Calculated properties

| Formula | Case | Theory | Remark | Result |
|---|---|---|---|---|
| amorphous oxide with a metal composition of In:Ga:Zn = 4:1:1 | O atom (bonded to 3 In and 1 Zn; 3.39 Å from the defect) at interstitial H (charge +1; as a hydroxyl; nearest metals In at 2.5 Å, In at 2.6 Å, In at 2.6 Å, In at 2.7 Å and Ga at 2.8 Å) | LAK on r2SCAN geometries | such values missed their lab check; a learned potential made the glass | oxygen-17 quadrupolar coupling C_Q 1.55 MHz |
| antipolar orthorhombic (Pbca) ZrO2 co-doped with 3.12 cat.% Sr and 6.25 cat.% Nb | fully relaxed Zr29Nb2SrO64 supercell, one special quasi-random structure | GGA-PBEsol | not checked against measurements | pseudocubic lattice parameter, shortest axis 5.027 Å; intermediate pseudocubic lattice parameter 5.081 Å; length of the longest pseudocubic cell edge 5.252 Å |